Simulation summary

compound & space group & case & method & remark & result \\
\hline
Sm$_5$Co$_7$BH$_9$ & P4/nmm & double counting: fixed, bands: r2scan, kelvin: 600 & r2SCAN+DMFT at 600 K with a fixed double counting, paramagnetic & 4f levels left out; 4f moments left out & paramagnet's gap by DMFT 0.0 eV; paramagnet's largest lasting local moment along one axis by DMFT 0.68 μB; largest instantaneous local moment along one axis by DMFT 1.56 μB \\
Fe5Co2Al7 & P2/m & double counting: fixed, bands: r2scan, kelvin: 600 & r2SCAN+DMFT at 600 K with a fixed double counting, paramagnetic & - & paramagnet's gap by DMFT 0.0 eV; paramagnet's largest lasting local moment along one axis by DMFT 0.80 μB; largest instantaneous local moment along one axis by DMFT 1.76 μB \\
Ni$_2$Pt$_3$ & C2/m & double counting: fixed, bands: pbesol, kelvin: 600 & PBEsol+DMFT at 600 K with a fixed double counting, paramagnetic & - & paramagnet's gap by DMFT 0.0 eV; mass enhancement by DMFT 1.48; electronic heat capacity coefficient γ by DMFT, per formula unit 33.4 mJ/(mol K²); paramagnet's largest lasting local moment along one axis by DMFT 0.33 μB; largest instantaneous local moment along one axis by DMFT 1.06 μB \\
LaCrCoSi$_2$ & P4/nmm & double counting: fixed, bands: r2scan, kelvin: 600 & r2SCAN+DMFT at 600 K with a fixed double counting, paramagnetic & - & paramagnet's gap by DMFT 0.0 eV; paramagnet's largest lasting local moment along one axis by DMFT 1.14 μB \\
CsMgMnBi$_2$ & P4$_2$/mmc & double counting: fixed, kelvin: 600 & PBEsol+DMFT at 600 K with a fixed double counting, paramagnetic & - & paramagnet's gap by DMFT 0.0 eV; paramagnet's largest lasting local moment along one axis by DMFT 3.90 μB; largest instantaneous local moment along one axis by DMFT 4.03 μB \\
Hf$_{12}$Zr$_3$CrC$_{16}$ & Im$\bar{3}$m & double counting: fixed, bands: r2scan, kelvin: 600 & r2SCAN+DMFT at 600 K with a fixed double counting, paramagnetic & - & paramagnet's gap by DMFT 0.0 eV; paramagnet's largest lasting local moment along one axis by DMFT 1.95 μB; largest instantaneous local moment along one axis by DMFT 2.57 μB \\
Ta$_2$ReMn & Fm$\bar{3}$m & double counting: fixed, bands: r2scan, kelvin: 600 & r2SCAN+DMFT at 600 K with a fixed double counting, paramagnetic & - & paramagnet's gap by DMFT 0.0 eV; mass enhancement by DMFT 1.07; electronic heat capacity coefficient γ by DMFT, per formula unit 2.9 mJ/(mol K²); lasting local moment by DMFT 0.00 μB; largest instantaneous local moment along one axis by DMFT 1.70 μB \\
LiMn$_4$Ir$_2$Pt$_4$Cu & P4/mmm & double counting: fixed, kelvin: 600 & r2SCAN+DMFT at 600 K with a fixed double counting, paramagnetic & - & paramagnet's gap by DMFT 0.0 eV; largest instantaneous local moment along one axis by DMFT 3.68 μB \\
TiPd$_2$Cu & P4/mmm & double counting: fixed, bands: pbesol, kelvin: 600 & PBEsol+DMFT at 600 K with a fixed double counting, paramagnetic & - & paramagnet's gap by DMFT 0.0 eV; mass enhancement by DMFT 1.31; electronic heat capacity coefficient γ by DMFT, per formula unit 17.8 mJ/(mol K²); paramagnet's largest lasting local moment along one axis by DMFT 0.52 μB; largest instantaneous local moment along one axis by DMFT 1.67 μB \\
V$_4$CoGa$_3$ & P$\bar{4}$m2 & double counting: fixed, bands: pbesol, kelvin: 600 & PBEsol+DMFT at 600 K with a fixed double counting, paramagnetic & - & paramagnet's gap by DMFT 0.0 eV; mass enhancement by DMFT 1.47; electronic heat capacity coefficient γ by DMFT, per formula unit 33.1 mJ/(mol K²); paramagnet's largest lasting local moment along one axis by DMFT 0.38 μB; largest instantaneous local moment along one axis by DMFT 1.93 μB \\
Fe2AlC & R-3m & double counting: fixed, bands: r2scan, kelvin: 600 & r2SCAN+DMFT at 600 K with a fixed double counting, paramagnetic & - & paramagnet's gap by DMFT 0.0 eV; paramagnet's largest lasting local moment along one axis by DMFT 0.57 μB; largest instantaneous local moment along one axis by DMFT 1.77 μB \\
CoBe$_4$Ga & F$\bar{4}$3m & double counting: fixed, bands: r2scan, kelvin: 600 & r2SCAN+DMFT at 600 K with a fixed double counting, paramagnetic & - & paramagnet's gap by DMFT 0.0 eV; mass enhancement by DMFT 1.25; electronic heat capacity coefficient γ by DMFT, per formula unit 3.4 mJ/(mol K²); paramagnet's largest lasting local moment along one axis by DMFT 0.08 μB; largest instantaneous local moment along one axis by DMFT 1.29 μB \\
Fe$_2$Ru$_2$CuGa$_7$ & C2 & double counting: fixed, bands: r2scan, kelvin: 600 & r2SCAN+DMFT at 600 K with a fixed double counting, paramagnetic & - & paramagnet's gap by DMFT 0.0 eV; paramagnet's largest lasting local moment along one axis by DMFT 1.00 μB; largest instantaneous local moment along one axis by DMFT 1.98 μB \\
Mn3Fe3Si2B & P-62m & j: 0.64, double counting: fixed, bands: r2scan, kelvin: 600 & r2SCAN+DMFT at 600 K with J = 0.64 eV and a fixed double counting, paramagnetic & - & paramagnet's gap by DMFT 0.0 eV; paramagnet's largest lasting local moment along one axis by DMFT 1.78 μB; largest instantaneous local moment along one axis by DMFT 2.46 μB \\
ScTiMn4 & R3m & double counting: fixed, bands: pbesol, kelvin: 600 & PBEsol+DMFT at 600 K with a fixed double counting, paramagnetic & - & paramagnet's gap by DMFT 0.0 eV; mass enhancement by DMFT 3.06; electronic heat capacity coefficient γ by DMFT, per formula unit 87.1 mJ/(mol K²); paramagnet's largest lasting local moment along one axis by DMFT 1.70 μB; largest instantaneous local moment along one axis by DMFT 2.67 μB \\
vanadium(II) oxide & Pmmn & double counting: following, kelvin: 600 & r2SCAN+DMFT at 600 K, paramagnetic & - & paramagnet's gap by DMFT 2.5 eV; paramagnet's largest lasting local moment along one axis by DMFT 2.86 μB; largest instantaneous local moment along one axis by DMFT 2.94 μB \\
Nb$_2$MnB$_2$ & P4/mbm & - & PBEsol+DMFT at 600 K with a fixed double counting, paramagnetic & - & paramagnet's gap by DMFT 0.0 eV; mass enhancement by DMFT 1.75; electronic heat capacity coefficient γ by DMFT, per formula unit 19.2 mJ/(mol K²); largest instantaneous local moment along one axis by DMFT 2.10 μB; paramagnet's largest lasting local moment along one axis by DMFT 0.91 μB \\
KCrN$_2$ & R32 & double counting: following, bands: r2scan, kelvin: 600 & r2SCAN+DMFT at 600 K, paramagnetic & - & paramagnet's gap by DMFT 0.0 eV; mass enhancement by DMFT 1.20; electronic heat capacity coefficient γ by DMFT, per formula unit 5.0 mJ/(mol K²); paramagnet's largest lasting local moment along one axis by DMFT 0.20 μB; largest instantaneous local moment along one axis by DMFT 1.77 μB \\
Re$_3$Tc$_3$MnB$_3$ & P6$_3$mc & double counting: fixed, kelvin: 600 & PBEsol+DMFT at 600 K with a fixed double counting, paramagnetic & - & paramagnet's gap by DMFT 0.0 eV; mass enhancement by DMFT 1.70; electronic heat capacity coefficient γ by DMFT, per formula unit 27.4 mJ/(mol K²); lasting local moment by DMFT 1.40 μB; instantaneous local moment by DMFT 2.41 μB \\
LiFe$_4$N$_4$ & P$\bar{4}$ & - & r2SCAN+DMFT at 600 K with a fixed double counting, paramagnetic & - & paramagnet's gap by DMFT 0.0 eV; largest instantaneous local moment along one axis by DMFT 2.09 μB; paramagnet's largest lasting local moment along one axis by DMFT 0.81 μB \\
Nb$_6$Mn$_6$BeSi$_3$BP & P3 & double counting: fixed, bands: pbesol, kelvin: 600 & PBEsol+DMFT at 600 K with a fixed double counting, paramagnetic & - & paramagnet's gap by DMFT 0.0 eV; mass enhancement by DMFT 2.18; electronic heat capacity coefficient γ by DMFT, per formula unit 65.4 mJ/(mol K²); paramagnet's largest lasting local moment along one axis by DMFT 1.10 μB; largest instantaneous local moment along one axis by DMFT 2.32 μB \\
Ti3Fe3N & Fd-3m & double counting: fixed, bands: pbesol, kelvin: 600 & PBEsol+DMFT at 600 K with a fixed double counting, paramagnetic & - & paramagnet's gap by DMFT 0.0 eV; mass enhancement by DMFT 1.73; electronic heat capacity coefficient γ by DMFT, per formula unit 31.5 mJ/(mol K²); paramagnet's largest lasting local moment along one axis by DMFT 0.89 μB; largest instantaneous local moment along one axis by DMFT 1.99 μB \\
Hf2Nb2Fe4Ge3Si4 & I4/mmm & u: 7.1, double counting: fixed, kelvin: 600 & PBEsol+DMFT at 600 K with U = 7.1 eV and a fixed double counting, paramagnetic & - & paramagnet's gap by DMFT 0.0 eV; mass enhancement by DMFT 1.66; electronic heat capacity coefficient γ by DMFT, per formula unit 50.7 mJ/(mol K²); paramagnet's largest lasting local moment along one axis by DMFT 0.62 μB; largest instantaneous local moment along one axis by DMFT 1.79 μB \\
ZrCoRh$_2$ & I4/mmm & double counting: fixed, bands: r2scan, kelvin: 600 & r2SCAN+DMFT at 600 K with a fixed double counting, paramagnetic & - & paramagnet's gap by DMFT 0.0 eV \\
Cr$_2$InC & P6$_3$/mmc & double counting: fixed, bands: pbesol, kelvin: 600 & PBEsol+DMFT at 600 K with a fixed double counting, paramagnetic & - & paramagnet's gap by DMFT 0.0 eV; mass enhancement by DMFT 2.08; electronic heat capacity coefficient γ by DMFT, per formula unit 29.5 mJ/(mol K²); paramagnet's largest lasting local moment along one axis by DMFT 1.04 μB; largest instantaneous local moment along one axis by DMFT 2.26 μB \\
Rb$_3$RhO$_2$ & P4$_1$2$_1$2 & double counting: following, kelvin: 1200 & PBEsol+DMFT at 1200 K, paramagnetic & - & paramagnet's gap by DMFT 0.9 eV; paramagnet's largest lasting local moment along one axis by DMFT 1.70 μB; largest instantaneous local moment along one axis by DMFT 1.89 μB \\
CdTi$_2$Se$_4$ & Fd$\bar{3}$m & double counting: fixed, bands: r2scan, kelvin: 600 & r2SCAN+DMFT at 600 K with a fixed double counting, paramagnetic & - & paramagnet's gap by DMFT 0.0 eV; paramagnet's largest lasting local moment along one axis by DMFT 0.90 μB \\
MoCrC & Pna2$_1$ & double counting: fixed, bands: pbesol, kelvin: 600 & PBEsol+DMFT at 600 K with a fixed double counting, paramagnetic & - & paramagnet's gap by DMFT 0.0 eV; mass enhancement by DMFT 1.50; electronic heat capacity coefficient γ by DMFT, per formula unit 8.0 mJ/(mol K²); paramagnet's largest lasting local moment along one axis by DMFT 0.55 μB; largest instantaneous local moment along one axis by DMFT 2.10 μB \\
Ti$_2$Mo$_2$C$_3$ & C2/m & - & PBEsol+DMFT at 600 K with a fixed double counting, paramagnetic & - & paramagnet's gap by DMFT 0.0 eV; mass enhancement by DMFT 1.10; electronic heat capacity coefficient γ by DMFT, per formula unit 6.6 mJ/(mol K²); largest instantaneous local moment along one axis by DMFT 1.74 μB; paramagnet's largest lasting local moment along one axis by DMFT 0.10 μB \\
NbMnBe2 & R-3m & j: 0.38, double counting: fixed, bands: r2scan, kelvin: 600 & r2SCAN+DMFT at 600 K with J = 0.38 eV and a fixed double counting, paramagnetic & - & paramagnet's gap by DMFT 0.0 eV; mass enhancement by DMFT 1.30; electronic heat capacity coefficient γ by DMFT, per formula unit 11.3 mJ/(mol K²); paramagnet's largest lasting local moment along one axis by DMFT 0.40 μB; largest instantaneous local moment along one axis by DMFT 1.80 μB \\
V3Mn4C5 & P-3m1 & double counting: fixed, bands: r2scan, kelvin: 600 & r2SCAN+DMFT at 600 K with a fixed double counting, paramagnetic & - & paramagnet's gap by DMFT 0.0 eV; paramagnet's largest lasting local moment along one axis by DMFT 1.46 μB; largest instantaneous local moment along one axis by DMFT 2.38 μB \\
Ni$_3$Mo$_8$N$_{12}$ & P312 & j: 0.2, double counting: fixed, bands: r2scan, kelvin: 600 & r2SCAN+DMFT at 600 K with J = 0.2 eV and a fixed double counting, paramagnetic & - & paramagnet's gap by DMFT 0.0 eV; paramagnet's largest lasting local moment along one axis by DMFT 0.77 μB; largest instantaneous local moment along one axis by DMFT 1.72 μB \\